{"formula": "Mo/W5Si3/Mo sandwich with bcc (110) leads and ~10 Å of melt-quenched W5Si3", "case": "lowest total energy among 3 small samples, stack order bottom → top, close-packed rows aligned parallel", "xc": "DFT (PBEsol)", "remark": "the same calculation in r2SCAN missed its lab check; a learned potential made the glass; the film is partly ordered", "W_sep,rigid at the weakest cut [J/m^2]": 5.06, "W_sep (relaxed) at the weakest rigid cut [J/m^2]": 4.18, "rigid W_sep of the interface between lower Mo and W5Si3 [J/m^2]": 5.81, "unrelaxed work of separation of the W5Si3/upper Mo interface [J/m^2]": 5.71}